Computed values

At the rSCAN level, a (10-10) slab of wurtzite AlN (P63mc, No. 186) (13.5 Å film) shows an ionization energy of 5.93 eV. In the lab, AlN (P63mc) shows an ionisation energy of 9.5 eV (air-exposed epitaxial film, unchanged after sputter and anneal, synchrotron ARUPS).
According to PBE+D3(BJ), the (11-20) surface of Sn4C3Ge (R3m) (7.5 Å film) has an ionization energy of 4.66 eV.
According to hybrid DFT (HSE06), a (11-20) slab of PbSnTe2 (R-3m, No. 166) (9.2 Å film) has an ionization energy of 4.94 eV.
At the DFT (PBE) level, a (010) slab of La2YLuO6 (Cm, No. 8) (7.6 Å film) shows an ionization energy of 4.17 eV.
At the DFT (PBE) level, the (100) surface of HfZrO4 (Pmmn) (7.1 Å film) shows an ionization energy of 6.06 eV.
At the hybrid DFT (HSE06) level, a nanosheet of Pb3GeI8 shows an ionization energy of 6.65 eV.
According to PW91, a (100) slab of GeSc2SeTe3 (Imm2, No. 44) (11.4 Å film) has an ionization energy of 4.77 eV.
According to DFT-LDA, neutral antisite Ge on the Sn sublattice (next to 3 S and 3 Se) in a sheet of Sn2GeS2Se4 (27-atom cell) (remark: doubtful) has an ionization energy of 5.95 eV.
According to PBEsol+D3(BJ), a (111) slab of fluorite CdF2 (Fm-3m, No. 225) (15.9 Å film) has an ionization energy of 8.31 eV. In experiments on CdF2 (Fm-3m), the ionisation energy is 11.7 eV (photoemission threshold, UPS).
At the DFT (PBEsol) level, a film, in (10-10) orientation, of GaN (about 8 Å thick, with Al for the outermost Ga) shows an ionization energy of 5.48 eV.
At the PBE+D3 level, a (001) slab of rock-salt KCl (Fm-3m, No. 225) (15.6 Å film) shows an ionization energy of 6.26 eV. Measurements on KCl (Fm-3m) find an ionisation energy of 8.72 eV (photoelectric threshold).
At the rSCAN level, a (110) slab of Si-I (9.6 Å film, hydrogen-capped) shows an ionization energy of 4.88 eV.
At the HSE06@PBE level, a nanosheet of BN (Fmm2, No. 42) (3 layers) shows an ionization energy of 6.51 eV.
At the PBE0@PBE level, a nanosheet of GeSiP2 (Cm, No. 8) (2 layers) shows an ionization energy of 5.62 eV.
At the optB86b-vdW level, a (11-20) slab of BeZnO2 (P3m1, No. 156) (8.9 Å film) shows an ionization energy of 6.17 eV.
According to DFT-LDA, the (11-20) surface of Ag2Cu3Cl4Br (R3m) (7.9 Å film) has an ionization energy of 5.73 eV.